Relaxed structures from a DFT study of these cases:
- a Si dangling bond (backed by three N) with added SH near the interface of Si3N4 on the polar faces of GaN
- a Si dangling bond (backed by three N) near the interface of Si3N4 on the polar faces of GaN

They can include metastable forms and reference structures, such as a clean host or a free molecule. Learned potentials proposed many of the starting structures, and made any amorphous part.

A periodic cell (Ga75H21N146SSi50, charge +1, net moment 1 μB), relaxed in r2SCAN:
293
Lattice="11.4786 0 0 -0.4415 11.4701 0 -0.2932 -0.2245 23.9293" pbc="T T T"
H 7.249 10.295 0.026
N 10.159 1.231 0.46
N 0.032 6.633 0.554
N 9.187 4.404 0.699
N 1.687 0.433 0.848
N 6.996 1.964 0.803
N 6.13 4.979 0.792
N 2.168 8.857 0.838
N 10.539 9.637 0.788
N 4.307 11.088 0.789
N 3.845 2.713 0.852
N 0.763 3.564 0.859
N 3.059 5.776 0.875
N 8.303 7.355 0.933
N 5.264 8.078 0.902
N 7.418 10.403 1.015
Ga 8.738 2.5 1.266
Ga 9.232 10.97 1.326
Ga 0.405 1.677 1.374
Ga 5.694 3.166 1.426
Ga 10.952 4.877 1.432
Ga 4.751 6.265 1.43
Ga 1.785 7.03 1.372
Ga 10.133 7.843 1.353
Ga 0.842 10.183 1.392
Ga 6.531 0.272 1.455
Ga 3.374 0.9 1.463
Ga 2.587 4.085 1.476
Ga 7.849 5.562 1.472
Ga 3.917 9.337 1.5
Ga 6.998 8.614 1.565
N 0.355 1.742 3.348
N 8.795 2.507 3.279
N 10.966 4.836 3.349
N 10.103 7.85 3.315
N 9.217 10.94 3.303
N 6.532 0.199 3.408
N 3.473 0.949 3.413
N 5.654 3.26 3.382
N 2.571 4.004 3.418
N 7.874 5.553 3.39
N 4.813 6.321 3.397
N 1.691 7.092 3.357
N 3.909 9.367 3.419
N 0.813 10.126 3.367
N 7 8.615 3.469
Ga 1.681 0.451 3.992
Ga 10.089 1.238 3.995
Ga 7.012 1.997 3.967
Ga 3.899 2.735 4.035
Ga 0.801 3.513 4
Ga 9.209 4.271 3.988
Ga 6.101 5.033 4.024
Ga 3.022 5.81 3.987
Ga -0.054 6.608 4.019
Ga 8.35 7.34 4.021
Ga 2.12 8.864 4.023
Ga 10.528 9.649 3.977
Ga 7.454 10.429 4.01
Ga 5.228 8.087 4.064
Ga 4.343 11.159 4.061
N 7.004 1.991 5.938
N 9.211 4.281 5.938
N 10.522 9.652 5.938
N 1.686 0.461 5.97
N 10.087 1.226 5.96
N 3.898 2.745 5.99
N 0.804 3.516 5.956
N 6.111 5.038 5.966
N 3.018 5.81 5.953
N -0.071 6.59 5.965
N 8.338 7.351 5.962
N 5.223 8.102 6
N 2.127 8.881 5.974
N 7.449 10.419 5.963
N 4.341 11.164 6.009
Ga 6.559 0.213 6.599
Ga 3.444 0.967 6.624
Ga 0.373 1.737 6.614
Ga 8.761 2.499 6.585
Ga 5.672 3.25 6.588
Ga 2.571 4.03 6.594
Ga 10.975 4.796 6.587
Ga 7.88 5.56 6.562
Ga 4.78 6.305 6.599
Ga 1.707 7.091 6.59
Ga 10.097 7.884 6.601
Ga 7.001 8.632 6.581
Ga 3.89 9.375 6.614
Ga 0.801 10.152 6.614
Ga 9.21 10.914 6.612
N 8.755 2.507 8.538
N 5.665 3.248 8.544
N 10.988 4.8 8.54
N 7.873 5.576 8.5
N 4.784 6.296 8.549
N 1.711 7.098 8.533
N 6.992 8.639 8.529
N 6.546 0.204 8.567
N 3.443 0.968 8.6
N 0.379 1.735 8.589
N 2.57 4.026 8.559
N 10.101 7.912 8.552
N 3.886 9.365 8.561
N 0.803 10.149 8.59
N 9.203 10.913 8.576
Ga 9.2 4.314 9.121
Ga -0.061 6.611 9.132
Ga 8.329 7.362 9.122
Ga 5.232 8.088 9.138
Ga 1.678 0.443 9.248
Ga 10.077 1.232 9.187
Ga 6.992 1.991 9.182
Ga 3.898 2.77 9.188
Ga 0.821 3.522 9.229
Ga 6.127 5.029 9.154
Ga 3.006 5.812 9.188
Ga 2.124 8.865 9.218
Ga 7.435 10.407 9.2
Ga 4.332 11.139 9.168
Ga 10.532 9.683 9.285
N 9.192 4.358 11.043
N 8.336 7.387 11.038
N 10.059 1.246 11.124
N 6.994 1.982 11.149
N 6.135 4.996 11.11
N 2.997 5.809 11.134
N -0.065 6.649 11.051
N 5.24 8.058 11.076
N 4.294 11.098 11.145
N 3.896 2.764 11.172
N 0.814 3.529 11.227
N 2.134 8.844 11.177
N 7.406 10.415 11.181
N 1.691 0.425 11.26
N 10.539 9.753 11.324
Ga 3.463 0.965 11.64
Ga 10.954 4.883 11.641
Ga 8.781 2.579 11.676
Ga 7.867 5.634 11.723
Ga 4.789 6.263 11.69
Ga 10.082 7.903 11.735
Ga 6.995 8.596 11.709
Ga 3.916 9.271 11.747
Ga 6.489 0.199 11.753
Ga 0.327 1.726 11.85
Ga 5.681 3.235 11.776
Ga 1.665 7.056 11.81
Ga 2.576 4.066 11.897
Ga 9.112 11.014 11.878
Ga 0.905 10.095 12.015
H 0.216 1.503 13.387
H 3.739 1.186 13.524
N 9.008 2.952 13.516
N 6.107 0.237 13.609
N 10.809 5.214 13.57
N 8.086 5.767 13.642
N 4.993 6.118 13.591
N 9.992 7.824 13.633
N 6.981 8.267 13.589
N 1.401 7.131 13.732
N 4.048 8.698 13.729
N 2.937 4.263 13.758
N 8.983 0.045 13.913
N 5.495 3.113 13.859
H 0 4.545 13.987
N 1.554 9.821 13.961
Si 9.18 4.575 14.068
H 4.248 9.617 14.147
H 6.468 3.206 14.172
Si 8.399 7.415 14.156
Si 5.486 7.625 14.177
Si 4.529 4.659 14.307
Si -0.219 6.843 14.266
Si 5.02 1.323 14.399
H 0.46 2.648 14.457
Si 2.373 8.337 14.477
H 9.231 10.969 14.476
Si 7.353 -0.108 14.704
Si 8.997 1.749 14.7
N 0.569 3.417 15.121
Si 2.176 3.92 15.234
Si 0.857 10.562 15.265
N 1.491 0.77 15.52
N 7.492 1.456 15.479
N 9.287 4.315 15.719
N 10.638 10.62 15.711
N 3.334 2.653 15.779
N 4.58 0.444 15.944
N 10.192 1.851 15.926
N 5.663 7.714 15.879
N 8.466 7.879 15.866
N 6.53 10.221 15.89
N 4.583 4.774 16.031
N -0.383 6.805 16.018
Si 10.676 3.476 16.193
N 2.789 8.044 16.161
Si -0.095 0.772 16.32
Si 2.933 1.138 16.35
H 8.878 4.974 16.368
N 1.933 5.256 16.373
Si 7.028 8.637 16.405
H 7.499 1.529 16.491
Si 4.447 3.28 16.935
Si 9.805 7.579 16.913
Si 4.352 7.926 16.895
N 1.273 10.01 16.908
Si 5.228 10.843 16.925
Si 3.41 5.392 17.193
Si 0.5 5.77 17.164
S 6.792 5.531 17.265
Si -0.375 10.176 17.328
N 4.225 9.567 17.545
N -0.354 4.202 17.644
Si 2.491 9.148 17.622
H 6.684 4.262 17.705
N 5.517 2.27 17.76
N -0.129 0.298 18.036
N 2.508 1.366 17.972
N 10.288 8.907 17.972
N 6.845 0.106 18.15
N 9.499 6.433 18.135
N 4.016 6.697 18.095
N 7.079 8.778 18.125
N 3.457 3.984 18.171
H 1.9 0.663 18.368
N 0.668 6.774 18.588
Si 8.07 5.93 18.849
Si 7.376 10.355 18.877
Si 2.645 2.736 18.978
Si 5.907 1.234 19.126
N 9.695 2.203 19.131
Si 10.162 3.872 19.108
H 8.696 2.207 19.307
Si 10.382 0.668 19.449
Si 10.649 6.543 19.412
N 2.125 8.854 19.359
N 8.486 4.425 19.525
N 8.975 10.673 19.521
Si 6.513 8.117 19.694
Si 10.112 9.294 19.675
Si 4.291 6.278 19.828
N 4.978 -0.058 19.959
N 1.272 3.022 20
Si 1.649 7.264 19.962
N 11.015 5.01 20.097
N 3.769 2.326 20.178
N 5.434 4.913 20.189
N 7.518 6.856 20.217
N 6.399 2.51 20.269
N 2.602 5.849 20.305
N 4.909 7.917 20.259
N 6.642 9.748 20.308
N 9.922 7.772 20.357
N 2.147 0.315 20.535
Si 7.13 4.074 20.485
N -0.019 9.886 20.613
Si 1.726 10.063 20.604
Si 1.167 4.656 20.663
Si 3.778 0.75 20.814
Si 4.887 3.383 20.758
Si 4.784 9.727 20.81
Si 1.132 1.585 21.095
H -0.378 10.692 21.144
N 10.998 0.903 21.179
Si 8.702 7.361 21.481
H 0.194 8.227 21.533
N 0.727 7.358 21.572
N 3.148 9.866 21.688
Si 7.261 10.088 21.916
N 8.364 0.284 22.159
N 7.355 4.278 22.213
N 8.193 8.732 22.319
N 4.539 3.622 22.427
N 0.797 4.828 22.364
N 9.551 6.013 22.37
N 5.537 10.141 22.403
N 4.094 0.933 22.486
Si 9.812 1.247 22.53
N 10.131 3.028 22.531
H 7.579 0.793 22.586
N 1.685 2.297 22.565
H 5.504 6.111 22.587
Si -0.155 6.232 22.665
Si 8.977 4.386 22.855
Si 5.785 4.715 22.979
Si 4.059 10.819 22.97
Si 3.439 2.398 23.062
Si 0.389 3.348 23.069
H 1.934 8.631 23.745
H 10.179 9.4 23.696
H 5.007 7.904 23.811
H 7.952 7.282 23.851

A periodic cell (Ga75H21N146SSi50, charge +2), relaxed in r2SCAN:
293
Lattice="11.4786 0 0 -0.4415 11.4701 0 -0.2932 -0.2245 23.9293" pbc="T T T"
H 7.245 10.294 0.023
N 10.157 1.231 0.457
N 0.027 6.635 0.552
N 9.183 4.404 0.697
N 6.992 1.965 0.794
N 3.843 2.716 0.85
N 6.129 4.98 0.793
N 2.167 8.86 0.832
N 10.536 9.639 0.782
N 4.303 11.09 0.787
N 1.684 0.442 0.878
N 0.758 3.566 0.859
N 3.054 5.776 0.901
N 8.3 7.356 0.93
N 5.261 8.08 0.897
N 7.415 10.403 1.011
Ga 8.732 2.501 1.271
Ga 9.228 10.97 1.328
Ga 0.387 1.689 1.383
Ga 5.696 3.166 1.431
Ga 10.946 4.88 1.436
Ga 4.761 6.27 1.433
Ga 1.77 7.041 1.378
Ga 10.126 7.846 1.356
Ga 0.836 10.175 1.392
Ga 6.532 0.273 1.458
Ga 3.386 0.904 1.471
Ga 2.579 4.071 1.483
Ga 7.85 5.565 1.476
Ga 3.916 9.339 1.501
Ga 6.996 8.616 1.566
N 0.352 1.743 3.349
N 8.792 2.509 3.278
N 10.963 4.838 3.349
N 10.101 7.852 3.313
N 9.216 10.941 3.301
N 6.53 0.2 3.407
N 3.471 0.951 3.414
N 5.652 3.261 3.382
N 2.569 4.007 3.418
N 7.872 5.555 3.39
N 4.808 6.321 3.392
N 1.69 7.093 3.353
N 3.907 9.368 3.417
N 0.812 10.129 3.361
N 6.998 8.616 3.467
Ga 1.679 0.453 3.999
Ga 10.084 1.238 3.999
Ga 7.011 1.997 3.973
Ga 3.9 2.737 4.041
Ga 0.797 3.516 4.006
Ga 9.206 4.272 3.992
Ga 6.1 5.033 4.027
Ga 3.02 5.812 3.996
Ga -0.059 6.609 4.022
Ga 8.347 7.341 4.024
Ga 2.121 8.868 4.025
Ga 10.524 9.651 3.979
Ga 7.452 10.429 4.013
Ga 5.227 8.09 4.066
Ga 4.344 11.16 4.065
N 7.003 1.992 5.939
N 9.21 4.281 5.939
N 10.522 9.654 5.936
N 1.685 0.462 5.97
N 10.086 1.227 5.959
N 3.897 2.746 5.99
N 0.804 3.517 5.957
N 6.109 5.04 5.966
N 3.017 5.811 5.954
N -0.071 6.591 5.965
N 8.337 7.352 5.963
N 5.222 8.102 5.999
N 2.126 8.882 5.972
N 7.449 10.42 5.963
N 4.339 11.165 6.009
Ga 6.559 0.214 6.602
Ga 3.443 0.968 6.627
Ga 0.371 1.738 6.617
Ga 8.76 2.5 6.588
Ga 5.672 3.252 6.592
Ga 2.57 4.031 6.599
Ga 10.974 4.798 6.59
Ga 7.879 5.562 6.565
Ga 4.78 6.306 6.603
Ga 1.706 7.093 6.594
Ga 10.096 7.885 6.603
Ga 7 8.632 6.584
Ga 3.889 9.375 6.616
Ga 0.8 10.152 6.617
Ga 9.209 10.915 6.614
N 8.755 2.508 8.54
N 5.665 3.248 8.546
N 10.988 4.801 8.541
N 7.874 5.577 8.502
N 1.712 7.098 8.535
N 6.991 8.639 8.53
N 6.546 0.205 8.568
N 3.443 0.968 8.601
N 0.379 1.737 8.59
N 2.57 4.027 8.561
N 4.784 6.296 8.551
N 10.101 7.912 8.552
N 3.887 9.365 8.561
N 0.804 10.149 8.59
N 9.204 10.915 8.577
Ga 9.2 4.314 9.123
Ga -0.061 6.612 9.133
Ga 8.329 7.363 9.123
Ga 5.232 8.088 9.14
Ga 1.678 0.444 9.248
Ga 10.077 1.234 9.189
Ga 6.994 1.992 9.184
Ga 3.898 2.771 9.189
Ga 0.821 3.522 9.231
Ga 6.128 5.03 9.156
Ga 3.007 5.812 9.191
Ga 2.124 8.866 9.218
Ga 7.436 10.407 9.2
Ga 4.333 11.139 9.167
Ga 10.532 9.683 9.284
N 9.194 4.358 11.046
N 8.338 7.388 11.04
N 10.06 1.247 11.128
N 6.137 4.996 11.112
N 3 5.808 11.139
N -0.064 6.65 11.053
N 5.241 8.057 11.079
N 4.295 11.097 11.144
N 6.997 1.981 11.153
N 3.898 2.765 11.175
N 0.816 3.53 11.23
N 2.135 8.843 11.179
N 7.407 10.414 11.18
N 1.69 0.426 11.261
N 10.54 9.753 11.323
Ga 3.464 0.965 11.634
Ga 10.956 4.883 11.64
Ga 6.489 0.198 11.749
Ga 8.783 2.58 11.68
Ga 7.87 5.634 11.723
Ga 4.791 6.261 11.692
Ga 10.084 7.904 11.734
Ga 6.996 8.597 11.708
Ga 3.918 9.272 11.745
Ga 5.684 3.235 11.773
Ga 1.667 7.056 11.808
Ga 0.328 1.727 11.852
Ga 2.579 4.065 11.898
Ga 9.114 11.014 11.872
Ga 0.905 10.096 12.009
H 0.218 1.507 13.39
H 3.738 1.19 13.53
N 9.011 2.953 13.525
N 6.102 0.228 13.608
N 10.813 5.214 13.572
N 8.091 5.768 13.644
N 4.997 6.114 13.597
N 9.997 7.825 13.634
N 6.982 8.268 13.592
N 1.406 7.128 13.736
N 4.052 8.695 13.735
N 2.942 4.263 13.766
N 8.982 0.042 13.912
N 5.499 3.11 13.862
H 0.006 4.547 13.985
N 1.558 9.82 13.963
Si 9.184 4.576 14.069
H 4.253 9.617 14.146
H 6.474 3.2 14.171
Si 8.402 7.415 14.153
Si 5.489 7.623 14.178
Si 4.537 4.653 14.309
Si -0.216 6.842 14.263
Si 5.023 1.323 14.393
H 0.463 2.65 14.457
Si 2.377 8.337 14.473
H 9.23 10.963 14.472
Si 7.352 -0.113 14.7
Si 8.997 1.741 14.698
N 0.575 3.414 15.129
Si 2.184 3.908 15.238
Si 0.859 10.563 15.263
N 1.493 0.771 15.524
N 7.491 1.45 15.473
N 9.289 4.323 15.727
N 10.639 10.622 15.709
N 3.344 2.656 15.79
N 4.575 0.435 15.942
N 10.189 1.853 15.928
N 5.668 7.703 15.885
N 8.47 7.882 15.864
N 6.528 10.216 15.887
N 4.592 4.768 16.042
N -0.378 6.803 16.02
Si 10.678 3.473 16.193
N 2.791 8.034 16.166
Si -0.096 0.774 16.318
Si 2.934 1.14 16.354
H 8.982 5.047 16.359
N 1.942 5.245 16.392
Si 7.03 8.634 16.401
H 7.471 1.544 16.482
Si 9.808 7.584 16.908
Si 4.357 7.925 16.895
N 1.272 10.007 16.907
Si 5.233 10.846 16.92
Si 4.469 3.27 16.954
Si 3.424 5.391 17.198
S 6.797 5.494 17.241
Si 0.498 5.769 17.166
Si -0.376 10.176 17.324
N 4.22 9.569 17.539
N -0.355 4.204 17.646
H 6.836 4.193 17.601
Si 2.486 9.144 17.621
N 5.523 2.264 17.757
N -0.13 0.296 18.038
N 2.504 1.364 17.976
N 10.289 8.906 17.971
N 6.849 0.094 18.148
N 9.489 6.434 18.129
N 4.033 6.695 18.098
N 7.077 8.77 18.125
N 3.453 3.986 18.181
H 1.879 0.668 18.359
N 0.662 6.771 18.592
Si 8.062 5.929 18.843
Si 7.378 10.349 18.875
Si 2.634 2.731 18.981
Si 5.902 1.236 19.093
N 9.693 2.201 19.133
Si 10.161 3.867 19.108
H 8.687 2.203 19.252
Si 10.378 0.666 19.448
Si 10.643 6.54 19.41
N 2.123 8.85 19.359
N 8.483 4.426 19.521
N 8.974 10.669 19.523
Si 6.509 8.119 19.694
Si 10.111 9.295 19.672
Si 4.281 6.289 19.828
N 4.981 -0.048 19.956
N 1.258 3.021 20.001
Si 1.641 7.266 19.966
N 11.011 5.01 20.099
N 3.747 2.334 20.193
N 6.38 2.527 20.246
N 5.428 4.917 20.185
N 7.511 6.852 20.213
N 2.598 5.853 20.307
N 4.905 7.918 20.262
N 6.638 9.748 20.308
N 9.913 7.77 20.351
N 2.144 0.313 20.534
Si 7.129 4.086 20.484
N -0.021 9.88 20.616
Si 1.724 10.062 20.602
Si 1.163 4.655 20.664
Si 3.774 0.753 20.812
Si 4.871 3.39 20.755
Si 4.783 9.732 20.811
Si 1.125 1.58 21.095
H -0.383 10.685 21.148
N 10.993 0.899 21.18
Si 8.697 7.358 21.481
H 0.189 8.231 21.537
N 0.716 7.358 21.571
N 3.147 9.869 21.684
Si 7.258 10.091 21.914
N 8.357 0.288 22.159
N 7.353 4.271 22.209
N 8.186 8.731 22.313
N 4.538 3.623 22.425
N 0.797 4.828 22.366
N 9.546 6.011 22.367
N 5.535 10.145 22.401
N 4.092 0.934 22.485
Si 9.808 1.247 22.53
N 10.13 3.028 22.528
H 7.58 0.786 22.614
N 1.677 2.29 22.569
H 5.506 6.107 22.584
Si -0.16 6.232 22.668
Si 8.976 4.384 22.856
Si 5.787 4.713 22.985
Si 4.059 10.821 22.971
Si 3.437 2.396 23.061
Si 0.381 3.347 23.07
H 1.934 8.631 23.739
H 10.175 9.401 23.69
H 7.947 7.281 23.849
H 5.007 7.907 23.806

A periodic cell (Ga75H21N146SSi50), relaxed in r2SCAN:
293
Lattice="11.4786 0 0 -0.4415 11.4701 0 -0.2932 -0.2245 23.9293" pbc="T T T"
H 7.248 10.307 0.024
N 10.163 1.235 0.462
N 0.037 6.635 0.558
N 9.194 4.407 0.706
N 7 1.971 0.814
N 3.849 2.715 0.847
N 6.133 4.986 0.789
N 2.17 8.86 0.837
N 10.54 9.639 0.788
N 4.31 11.091 0.781
N 1.688 0.434 0.856
N 0.767 3.566 0.861
N 3.062 5.779 0.884
N 8.306 7.358 0.933
N 5.266 8.082 0.899
N 7.419 10.406 1.014
Ga 8.744 2.503 1.261
Ga 9.232 10.975 1.321
Ga 6.531 0.276 1.448
Ga 0.406 1.681 1.371
Ga 5.695 3.174 1.418
Ga 10.959 4.881 1.432
Ga 4.757 6.267 1.424
Ga 1.787 7.033 1.371
Ga 10.136 7.843 1.35
Ga 0.843 10.184 1.39
Ga 3.38 0.903 1.452
Ga 2.591 4.084 1.47
Ga 7.851 5.564 1.468
Ga 3.92 9.343 1.493
Ga 7 8.618 1.56
N 0.356 1.744 3.35
N 8.798 2.51 3.281
N 10.105 7.852 3.315
N 9.219 10.942 3.303
N 6.533 0.2 3.406
N 3.476 0.951 3.41
N 5.655 3.264 3.381
N 2.573 4.005 3.417
N 10.969 4.838 3.352
N 7.877 5.556 3.39
N 4.816 6.324 3.396
N 1.693 7.095 3.359
N 3.91 9.369 3.416
N 0.814 10.126 3.367
N 7.002 8.618 3.467
Ga 1.684 0.453 3.988
Ga 10.09 1.24 3.995
Ga 7.014 2 3.961
Ga 3.902 2.736 4.032
Ga 0.804 3.514 4
Ga 9.212 4.273 3.987
Ga 6.103 5.035 4.023
Ga 3.025 5.811 3.983
Ga -0.053 6.61 4.019
Ga 8.351 7.342 4.02
Ga 2.123 8.867 4.022
Ga 10.528 9.651 3.977
Ga 7.455 10.432 4.008
Ga 5.229 8.09 4.062
Ga 4.345 11.162 4.058
N 7.005 1.992 5.936
N 9.211 4.282 5.939
N 10.522 9.654 5.939
N 1.686 0.461 5.967
N 10.088 1.227 5.961
N 3.899 2.746 5.988
N 0.805 3.517 5.957
N 6.112 5.04 5.966
N 3.019 5.811 5.951
N -0.07 6.592 5.967
N 8.338 7.353 5.963
N 5.224 8.104 5.999
N 2.128 8.882 5.974
N 7.45 10.42 5.963
N 4.341 11.165 6.007
Ga 6.559 0.215 6.6
Ga 3.444 0.968 6.624
Ga 0.374 1.738 6.616
Ga 8.761 2.5 6.586
Ga 5.673 3.251 6.589
Ga 2.572 4.031 6.596
Ga 10.976 4.797 6.589
Ga 7.88 5.561 6.564
Ga 4.781 6.306 6.6
Ga 1.708 7.092 6.592
Ga 10.098 7.885 6.604
Ga 7.001 8.634 6.584
Ga 3.891 9.377 6.615
Ga 0.801 10.153 6.616
Ga 9.209 10.915 6.615
N 8.755 2.507 8.539
N 5.665 3.248 8.543
N 10.988 4.8 8.54
N 7.873 5.576 8.501
N 4.783 6.296 8.548
N 1.711 7.098 8.534
N 6.99 8.64 8.53
N 6.545 0.206 8.567
N 3.442 0.968 8.595
N 0.378 1.735 8.59
N 2.57 4.026 8.558
N 10.1 7.913 8.554
N 3.886 9.366 8.56
N 0.801 10.149 8.591
N 9.201 10.913 8.578
Ga 9.2 4.314 9.126
Ga -0.061 6.611 9.136
Ga 8.328 7.362 9.126
Ga 5.23 8.088 9.143
Ga 10.076 1.232 9.192
Ga 6.992 1.992 9.19
Ga 3.898 2.769 9.193
Ga 0.822 3.521 9.234
Ga 6.126 5.028 9.16
Ga 3.006 5.812 9.193
Ga 2.123 8.866 9.222
Ga 7.433 10.409 9.209
Ga 4.33 11.141 9.172
Ga 1.68 0.443 9.254
Ga 10.53 9.685 9.294
N 9.193 4.358 11.046
N 8.334 7.386 11.039
N 10.057 1.244 11.127
N 6.134 4.994 11.111
N 2.995 5.808 11.136
N -0.067 6.648 11.053
N 5.236 8.057 11.076
N 4.289 11.098 11.141
N 6.995 1.982 11.153
N 3.896 2.763 11.168
N 0.814 3.528 11.228
N 2.132 8.845 11.178
N 7.4 10.417 11.187
N 1.69 0.423 11.257
N 10.534 9.755 11.33
Ga 3.461 0.966 11.659
Ga 8.781 2.578 11.688
Ga 10.955 4.882 11.651
Ga 7.866 5.631 11.731
Ga 4.787 6.26 11.7
Ga 10.079 7.902 11.742
Ga 6.991 8.594 11.714
Ga 6.479 0.202 11.769
Ga 5.678 3.231 11.793
Ga 1.664 7.057 11.815
Ga 3.916 9.274 11.757
Ga 0.327 1.723 11.855
Ga 2.578 4.063 11.906
Ga 9.103 11.019 11.896
Ga 0.904 10.095 12.026
H 0.225 1.49 13.388
H 3.691 1.18 13.496
N 9.033 2.951 13.519
N 6.068 0.233 13.611
N 10.818 5.214 13.577
N 8.092 5.76 13.645
N 4.989 6.113 13.594
N 9.99 7.82 13.635
N 6.978 8.254 13.586
N 1.399 7.138 13.731
N 4.047 8.702 13.727
N 5.482 3.103 13.848
N 2.942 4.251 13.759
N 8.961 0.058 13.925
H 0.009 4.544 13.999
N 1.547 9.824 13.958
Si 9.19 4.572 14.074
H 6.452 3.16 14.178
Si 8.396 7.41 14.163
Si 5.482 7.622 14.182
H 4.249 9.619 14.155
Si 4.533 4.65 14.321
Si -0.218 6.844 14.274
Si 4.956 1.306 14.413
H 0.467 2.634 14.471
Si 2.373 8.343 14.48
H 9.199 10.972 14.491
Si 7.321 -0.086 14.713
Si 8.991 1.76 14.724
N 0.577 3.413 15.122
Si 2.193 3.902 15.244
Si 0.858 10.568 15.269
N 1.487 0.773 15.532
N 7.486 1.472 15.462
N 9.298 4.311 15.722
N 10.637 10.617 15.711
N 3.366 2.637 15.782
N 4.517 0.35 15.893
N 10.197 1.852 15.94
N 5.658 7.714 15.878
N 8.46 7.877 15.867
N 6.515 10.22 15.88
N 4.587 4.767 16.036
N -0.387 6.808 16.021
Si 10.69 3.474 16.202
N 2.791 8.051 16.156
Si -0.095 0.767 16.331
N 1.931 5.269 16.343
Si 2.944 1.127 16.357
H 7.256 1.712 16.425
H 8.836 4.926 16.381
Si 7.021 8.642 16.407
Si 9.795 7.571 16.919
Si 4.35 7.916 16.899
N 1.273 10.003 16.907
Si 5.215 10.849 16.93
Si 4.502 3.259 16.981
Si 3.402 5.371 17.183
Si 0.51 5.771 17.158
S 6.796 5.529 17.284
Si -0.375 10.164 17.326
N -0.342 4.207 17.649
Si 2.498 9.15 17.622
N 4.23 9.552 17.561
N 5.592 2.299 17.712
H 6.539 4.288 17.772
N -0.13 0.28 18.042
N 2.51 1.36 17.977
N 10.288 8.898 17.975
N 6.855 0.087 18.146
N 9.494 6.426 18.142
N 4.003 6.683 18.089
N 7.089 8.771 18.124
N 3.411 3.983 18.155
H 1.917 0.648 18.379
N 0.673 6.772 18.587
Si 8.068 5.913 18.866
Si 7.374 10.353 18.874
Si 2.643 2.74 18.972
Si 5.925 1.305 19.051
H 8.706 2.195 19.053
N 9.716 2.2 19.136
Si 10.179 3.869 19.121
Si 10.653 6.542 19.409
N 2.123 8.854 19.359
Si 10.382 0.66 19.453
N 8.501 4.411 19.538
N 8.979 10.665 19.53
Si 6.517 8.108 19.689
Si 10.117 9.293 19.678
Si 4.299 6.263 19.818
N 4.984 -0.047 19.933
N 1.262 3.018 20.002
Si 1.657 7.263 19.96
N 11.025 5.014 20.105
N 3.758 2.343 20.188
N 5.444 4.902 20.188
N 7.529 6.857 20.228
N 4.913 7.909 20.249
N 6.418 2.474 20.341
N 2.604 5.848 20.312
N 6.649 9.738 20.309
N 9.933 7.771 20.361
N 2.156 0.316 20.539
Si 7.154 4.02 20.497
N -0.012 9.885 20.619
Si 1.735 10.065 20.603
Si 1.18 4.656 20.663
Si 3.795 0.76 20.791
Si 4.913 3.366 20.754
Si 4.795 9.75 20.784
Si 1.141 1.585 21.094
H -0.371 10.692 21.147
N 11.005 0.905 21.182
Si 8.708 7.364 21.481
H 0.203 8.23 21.537
N 0.737 7.362 21.58
N 3.157 9.861 21.685
Si 7.267 10.085 21.911
N 8.375 0.278 22.159
N 7.367 4.288 22.226
N 8.206 8.735 22.328
N 4.547 3.626 22.429
N 0.806 4.829 22.368
N 9.56 6.018 22.378
N 5.545 10.146 22.398
H 7.57 0.814 22.505
N 4.097 0.934 22.477
Si 9.815 1.249 22.519
N 10.135 3.03 22.537
N 1.688 2.296 22.57
H 5.509 6.12 22.588
Si -0.147 6.234 22.661
Si 8.983 4.392 22.857
Si 3.449 2.401 23.049
Si 5.791 4.72 22.968
Si 4.065 10.821 22.953
Si 0.394 3.349 23.067
H 1.935 8.632 23.744
H 10.176 9.399 23.696
H 5.011 7.908 23.808
H 7.957 7.288 23.851
